{"compound": "F-covered amorphous SiO2 (4.1 F atoms/nm²)", "system": "ligand transfer F* + SiCl2(CH3)2 → Cl* + SiFCl(CH3)2, which hands Cl to a top Si atom (originally bonded to 3 O and 1 F), surface area of 1.45 nm² per cell", "method": "ωB97M-V//r2SCAN+rVV10", "remark": "r2SCAN+rVV10 missed its lab check on barriers; one patch of a glass that a learned potential made", "barrier height measured from the adsorbed state [eV]": 1.91, "transition state energy with respect to the separated reactants [eV]": 1.32, "reverse activation energy from the adsorbed products [eV]": 1.52, "Ea,overall (largest rise from any state to a later one, incl. desorption) [eV]": 1.91}
{"compound": "H-terminated Si(100)-(2×1), one H per surface dimer atom", "system": "reaction Si-H* + Ge2H6 → Si-GeH2(GeH3)* + H2, A = 1.18 nm² per cell", "method": "r2SCAN+rVV10", "remark": "this method missed its lab check on barriers", "barrier height measured from the adsorbed state [eV]": 2.33, "ETS relative to the separated reactants [eV]": 1.98}
{"compound": "Si0.5Ge0.5(100) (2×1) reconstruction with one H on each atom of the dimers", "system": "etch step (*Ge)2(*SiH)GeH + HF(g) → (*Ge)2GeHF + *SiH2 (HF breaking the Ge-Si dimer bond), surface area of 1.22 nm² per cell", "method": "rev-vdW-DF2//r2SCAN+rVV10", "remark": "r2SCAN+rVV10 missed its lab check on barriers; one random arrangement of the alloy", "barrier height measured from the adsorbed state [eV]": 1.34, "transition state energy with respect to the separated reactants [eV]": 1.22, "reverse activation energy [eV]": 1.66, "overall energy barrier (largest energy rise from any state to any later state) [eV]": 1.34}